DFT results

Task: estimate the r²SCAN result for the (100) surface of W5Mo4 (I4/mmm) (14.1 Å film).
Answer: γ_surf 4.09 J/m^2

Q: What does HSE06 give for Cd2SnO4 (Pbam)?
A: The computed min. direct gap is 2.110 eV.

Q: What does r²SCAN give for the (111) facet of Fe (Fm3̄m) (9.8 Å thick film)?
A: The electronic density of states near the Fermi level (within about 0.2 eV) is 0.957 states/eV per atom and the spin polarisation near the Fermi level is -69.56 %.

Q: What does GW (G₀W₀@r²SCAN) give for the (010) facet of ordered In₀.₂Ga₀.₈Sb (Imm2) (10.9 Å thick film)?
A: The computed Eg is 1.14 eV.

Q: What does HSE06+D3(BJ) give for ZrTe₂S (P2₁/m)?
A: The electronic density of states near the Fermi level (within about 0.4 eV) is 0.161 states/eV per atom.

Task: estimate the vdW-DF2 result for K incorporated on the La sublattice (KLa) in MgLa₂Rh₃Ge₄ (P4̄m2) (1 in every 8 substituted) (remark: doubtful: it includes the strain energy of another functional's geometry).
Answer: ΔE_sub 2.05 eV

Q: What does OFR2 give for Ag incorporated on the Mg sublattice (AgMg) (12-fold site) in anticotunnite Mg₂Si (1 in every 16 substituted) (remark: doubtful: it includes the strain energy of another functional's geometry)?
A: The ΔE_sub is 0.27 eV.

Q: What does r²SCAN give for the (101̄0) facet of Mn₆Ge₂P (P6̄2m) (16.4 Å thick film)?
A: The γ_surf is 1.67 J/m^2.